DFT results

With r2SCAN+rVV10, we obtain for Mg5CdTe6 (Pm) (remark: doubtful: it includes the strain energy of another functional's geometry) a mixing enthalpy with respect to R3m MgTe and R3m CdTe of 0.707 meV per atom.